Q: What does MS-B86bl give for monoclinic Cd$_4$SSe$_2$SnTe$_2$ in C2/m?
A: The electronic density of states near the Fermi level (within about 0.4 eV) is 0.139 states/eV per atom.

Task: estimate the BEEF-vdW result for a neutral Hf vacancy (site 3 of 4) in Hf4Zr4C7N in Cm (48-atom cell, from the pure elements) (remark: doubtful: it includes the strain energy of another functional's geometry).
Answer: formation enthalpy 9.45 eV

Task: estimate the MACE-MPA-0 (machine-learned potential) result for Zr substituting for V in V2CS in P63/mmc (1 in 16).
Answer: substitution energy E$_{sub}$ -0.45 eV

Q: What does GGA-PBEsol give for rhombohedral MgSc$_4$PdCu$_2$ intermetallic in R$\bar{3}$m?
A: The lowest optical phonon frequency at Γ (imaginary shown as negative) is 50.35 1/cm.